DFT results

| formula | space group | case | method | D(E) averaged from about 0.4 eV below to about 0.4 eV above E_F [states/eV per atom] | spin polarization near the Fermi level [%] |
|---|---|---|---|---|---|
| Ru2Co2PtAl5 | P4mm | neutral Co vacancy (14-fold site), 40-atom cell | BEEF-vdW | 0.492 | 0.62 |